MgAl2S4 (R-3m) | r2SCAN+rVV10 | reciprocal of the direction-averaged inverse hole effective mass: 0.956 m_e
n-butane (C4H10) | r2SCAN+D3(BJ) | volume: 7.5 A^3/atom
orthorhombic Ca3NbN3 (Cmcm) | PET-OMat-S (machine-learned potential) | isotropic shear modulus μ (Hill approximation): 43.39 GPa | VRH Young's modulus: 109.7 GPa | polycrystalline Poisson's ratio ν (Hill average): 0.264 | polycrystalline P-wave velocity: 6.223 km s⁻¹ | transverse wave speed cT in a polycrystalline solid: 3.523 km s⁻¹ | Debye temperature from elastic constants: 450.9 K
hexagonal Sc6ZnS2 (P-6) | DFT (PBEsol) | density of states N(E) averaged over approximately EF ± 0.4 eV: 1.031 states/eV per atom | energy relative to the P-62m ordering with 0% unlike pairs: -78.03 meV atom⁻¹
tetragonal ordered Ge0.5Si0.5O2 (I4_1md), +3% (001) biaxial strain, out-of-plane dimension fixed | DFT (PBEsol) (remark: without LO-TO splitting) | ω_max(Γ): 809 1/cm
kiddcreekite (Cu6SnWS8) | AK13 | computed lowest direct bandgap: 1.069 eV
monoclinic C6H8N2O4S (P2_1/m) | HSE06+D3 | volume: 10.3 A^3/atom
tetragonal Rb2GeH5F (I4mm) | DD-r2SCANH | computed E_gap: 4.30 eV
L12 TiPd3 (Pm-3m), +2.4% (111) biaxial strain | HSE06 hybrid DFT (remark: doubtful: the average over energy may be far from the value at the Fermi level itself, and can even change the other way) | density of states N(E) averaged over approximately EF ± 0.2 eV: 0.324 states/eV per atom | average vF: 3.066 10⁵ m/s
trigonal In4Ga2Se5S (P3m1), external pressure of 8 GPa | r2SCAN+D3(BJ) | conduction-band effective mass: 0.36 m_e
orthorhombic K2SI3Br3 (Fmm2) | HSE06 hybrid DFT | volume: 35.8 A^3/atom
tetragonal Sr4Au3Sb (I4/mmm) | HSE12s+SOC | volume: 29.6 A^3/atom
Cr2B (I4/mcm), at 3 GPa | r2SCAN-L | computed E_gap: 0.00 eV [lab value: Cr2B (tetragonal, I4/mcm) at ambient pressure: band gap 0 eV (metallic, no gap)]
trigonal Ti6N6TeS2 (P-31m) | r2SCAN meta-GGA | elastic stiffness c33: 252.6 GPa | elastic stiffness c44: 79.13 GPa | polycrystalline Poisson's ratio ν (Hill average): 0.309 | polycrystalline P-wave velocity: 7.295 km s⁻¹ | transverse wave speed cT in a polycrystalline solid: 3.838 km s⁻¹ | Debye temperature from elastic constants: 545.4 K
hexagonal ErP (P6_3/mmc) | PBEsol+SOC | magnetic moment per atom: 1.31 μB per atom
tetragonal CsCuBr3 (I4/mmm) | HSE06 hybrid DFT (remark: doubtful: it includes the strain energy of another functional's geometry) | enthalpy of formation: -1.07 eV atom⁻¹
KCuBi2O2Se2 (P-4m2) | HSE06 hybrid DFT | computed E_gap: 1.44 eV
monoclinic NbAs2 (C2/m), -2% (100) biaxial strain | r2SCAN meta-GGA | E_strain: 13.07 meV atom⁻¹ | average in-plane normal stress (+ tensile, − compressive): -5.807 GPa
NbMoInC (P-3m1) | DFT (PBEsol) | density of states N(E) averaged over approximately EF ± 0.2 eV: 0.519 states/eV per atom
orthorhombic Bi2SbSe4 (Imma) | DFT-LDA | density of states N(E) averaged over approximately EF ± 0.4 eV: 0.344 states/eV per atom
cubic NaCdF3 (Pm-3m) | HSE06 hybrid DFT (remark: doubtful) | reciprocal of the direction-averaged inverse hole effective mass: 0.975 m_e
IrSiP (Pmn21) | r2SCAN meta-GGA | volume: 15.2 A^3/atom
Co2NiCu2Al5 (Cm) | DFT (PBEsol) | volume: 12.9 A^3/atom
orthorhombic ordered GeS0.5Te0.5 (Pmc2_1) | DFT (PBEsol) (remark: doubtful: the gap is so narrow that the bands may be inverted) | reciprocal of the direction-averaged inverse hole effective mass: 0.189 m_e